Simulation summary

formula, system, theory, remark, result
HfO2 (polar orthorhombic Pca2₁) doped with Mg on 3.12% of the cation sublattice and charge-balanced by vacancies on 1.56% of O sites, "(001) film at +2% biaxial strain, one quasi-random Hf31MgO63 cell, uniform polarization reversal through the tetragonal structure", r²SCAN+rVV10, "not checked against measurements; the tetragonal structure is no minimum here, so the path may pass by others", "energy offset of the reversed-polarization state from the starting state, without dopant migration 8.5 meV per formula unit; Psp (half the switching charge along c) 43.0 μC/cm²"
polar orthorhombic (Pca21) HfO2 with Sn on 6.25% of the cation sites, "(001) film at +2% biaxial strain, one quasi-random Hf30Sn2O64 cell, uniform polarization reversal through the tetragonal structure", LDA, "not checked against measurements; the tetragonal structure is no minimum here, so the path may pass by others", "energy offset of the reversed-polarization state from the starting state, without dopant migration 0.9 meV per formula unit; Psp (half the switching charge along c) 48.4 μC/cm²"
Hf0.5Zr0.5O2 (polar orthorhombic Pca2₁) doped with Sr on 3.12% of the cation sublattice and charge-balanced by vacancies on 1.56% of O sites, "(001) film at +2% biaxial strain, one quasi-random Zr16Hf15SrO63 cell, uniform polarization reversal with the polar and spacer layers swapping roles", r²SCAN+rVV10, not checked against measurements, "energy offset of the reversed-polarization state from the starting state, without dopant migration 11.8 meV per formula unit; Psp (half the switching charge along c) 41.9 μC/cm²"
"polar o-phase ZrO2 (Pca21, No. 29) with S at an anion-site fraction of 1.56%", "stress-free, Zr32O63S cell, uniform polarization reversal with the polar and spacer layers swapping roles", r²SCAN+rVV10, not checked against measurements, "energy offset of the reversed-polarization state from the starting state, without dopant migration 22.2 meV per formula unit; Psp (half the switching charge along c) 53.0 μC/cm²"
"polar orthorhombic (Pca21) ZrO2 with Sc on 6.25% of the cation sites, compensating vacancies on 1.56% of the O sites and uncompensated vacancies on 3.12% of the O sites", "stress-free, one quasi-random Zr30Sc2O61 cell, uniform polarization reversal with the polar and spacer layers swapping roles", r²SCAN, not checked against measurements, "energy offset of the reversed-polarization state from the starting state, without dopant migration 19.3 meV per formula unit"